First-principles data

DFT-LDA gives MgZn₅S₃Te₃ (No. 156) (+1.5% [11-20] uniaxial strain, lateral dimensions fixed) (remark: doubtful: the gap is so narrow that the bands may be inverted) a reciprocal of the direction-averaged inverse hole effective mass of 0.222 m_0.
SevenNet-0 (machine-learned potential) predicts that Nb₂CuCS₂ (No. 156) has an incompressibility of 151 GPa.
DFT (PBEsol) gives Mn₅Co₃PtNi (No. 99) a ρ of 9.787 g/cc, an average nearest-neighbor distance of 2.476 Å, a lattice parameter a of 2.878 Å, a unit cell dimension c of 14.45 Å and a mean first-shell distance ⟨R⟩ for the Mn site of 2.628 Å.
PBEsol+SOC gives Pu₂Rh₂In (No. 127) a density of states N(E) averaged over approximately E_F ± 0.2 eV of 2.364 states/eV per atom, a maximum local spin moment of 4.411 μ_B and a largest orbital moment magnitude on any atom of 2.519 μ_B.
r2SCAN meta-GGA gives PtCo₂PdNi₄ (No. 115) a net spin moment of 0.9 μB per atom.
HSE06+D3(BJ) predicts that Te₃As₄ (No. 166) (biaxially strained by -1.2% in the (0001) plane) has a calculated energy band gap of 0.0 eV.
Experiment gives unstrained VC0.5 (alloy, orthorhombic, Pbcn) a band gap of 0 eV (a metal, no gap). HSE06 hybrid DFT predicts that CV₂ (No. 164) ((11-20) in-plane biaxial strain of +2%, no out-of-plane cell relaxation) has a calculated energy band gap of 0.0 eV.
DFT (PBEsol) predicts that Ni₆Cu₂SnPb₁₁ (No. 6) has a calculated energy band gap of 0.0 eV.
DFT (PBEsol) gives Nb₂CrAg (No. 123) a softest optical mode frequency at q = 0 (negative if unstable) of 77.19 cm⁻¹.
DFT (PBEsol) gives NbRu2Al6 (Fmmm) a net spin moment of 0.1 μB per atom.
revTPSS predicts that Al5N2P2Bi (I-4m2) (remark: doubtful: it includes the strain energy of another functional's geometry) has an enthalpy of formation of -0.4 eV/atom.
r2SCAN meta-GGA predicts that ε1-Cu3Ge (Pmmn) (+2.4% uniaxial strain along [010], other dimensions held) has an average nearest-neighbor distance of 2.579 Å, a shortest Ge–neighbor distance in the first coordination shell of 2.576 Å and a longest Ge–neighbour distance in the first coordination sphere of 2.691 Å.